Bi4Au3Nd3 (I-43d), (110) facet by band alignment in G0W0 (on r2SCAN's bands) (remark: about 0.3 eV more on a face of like energy; 4f levels left out) => G₀W₀ CBO vs. GaAs at the lowest-energy facet -0.10 eV